DFT results

crystal & case & theory & remark & ¹⁷O Fermi contact term [MHz] & smallest-magnitude principal component of the oxygen-17 hyperfine interaction [MHz] & intermediate-magnitude ¹⁷O A-tensor principal component [MHz] & largest-magnitude ¹⁷O A-tensor principal component [MHz] \\
\hline
amorphous oxide of In and Zn in the atomic ratio 1:2 & O atom (neighbours Zn at 1.95 Å (which has 4 O), Zn at 1.99 Å (4 O), Zn at 2.06 Å (4 O), In at 2.22 Å (4 O); 2.88 Å from the defect) at an O vacancy holding one H (charge 0; as H on metal; the missing O was bonded to 1 In and 3 Zn; nearest metals In at 1.9 Å, Zn at 1.9 Å, In at 2.4 Å, In at 2.6 Å and Zn at 3.2 Å) & LAK on r²SCAN geometries & not checked against measurements; a learned potential made the glass; it may ionize in a larger cell; this form is never the stable one in HSE06 & -46.2 & -36.9 & -37.3 & -64.5 \\